DFT results

ordered In₀.₅Ga₀.₅P (P4/mmm) | TPSS (remark: doubtful: it includes the strain energy of another functional's geometry) | energy of mixing ΔE_mix (reference states: InP and GaP, both in space group Fm3̄m): 50.47 meV/atom
ordered ZrCuGe₀.₅Si₀.₅P (P4̄m2), tungsten substituting for zirconium (WZr), substitution level 1/8 | TM | density of electronic states g(E) within roughly 0.4 eV on either side of the Fermi level: 0.283 states/eV per atom
Au₂Si₂Sm (I4/mmm), (100) facet, 6.4 Å thin film | DFT-PBEsol | surface energy σ: 1.23 J m⁻²
AlBiCa₂O₆ (P2₁/c) | r2SCAN+D3(BJ)-ATM | volume: 11.6 A^3/atom
Ge₂LaPdSi (I4mm), (100) facet, 6.7 Å thin film | DFT-PBEsol | electron work function: 4.01 eV
BaCuSbSn (Cmcm) | DFT-r2SCAN | volume: 27.5 A^3/atom
Hf₃In₂PdPt₂Zn (Amm2), (010) facet, 6.4 Å thin film | DFT-PBEsol | surface energy σ: 1.85 J m⁻²
Cu2SnCl6 (R-3), sheet, 1 layer | r2SCAN+D3(BJ) | formation energy from the elements: -0.87 eV per atom
CaMnP₂Rh (I4̄m2), neutral manganese-on-phosphorus antisite (MnP), 25-atom simulation cell | N12 | density of electronic states g(E) within roughly 0.4 eV on either side of the Fermi level: 0.835 states/eV per atom | spin polarisation near the Fermi level: -23.81 % | total magnetic moment per cell: 9.315 Bohr magnetons | maximum site-projected spin moment: 2.499 Bohr magnetons
Ba₅Sr₂ (R3̄m) | SevenNet-0 (machine-learned potential) | C11: 33.04 GPa | C12: 15.72 GPa | C13: 9.04 GPa | C33: 39.32 GPa | C44: 3.05 GPa
Al₅CoNb (P4/mmm), neutral aluminum vacancy (VAl) (11-fold site), 28-atom simulation cell | DFT-HSE06 | density of electronic states g(E) within roughly 0.4 eV on either side of the Fermi level: 0.323 states/eV per atom
Ga₅In₂Sb₇ (Cm), silicon substituting for antimony (SiSb) (site 3 of 7), substitution level 1/21 | TM (remark: doubtful: it includes the strain energy of another functional's geometry) | substitution energy E_sub: 0.65 eV
Hf₂PtS₃Se₃ (Cm) | HSE06+D3 | volume: 22.5 A^3/atom
BaCa₂MgO₈SiSn (P3) | optPBE-vdW | formation energy from the elements: -2.83 eV per atom
TaW₄ (I4/m), neutral tungsten-on-tantalum antisite (WTa), tantalum-rich, 25 atoms/cell | r2SCAN+SOC (remark: doubtful: it includes the strain energy of another functional's geometry) | E_form: 0.40 eV
AuBa₈In₂ (C2/m), (110) facet, 11.2 Å thin film | HSE12s | electron work function: 2.39 eV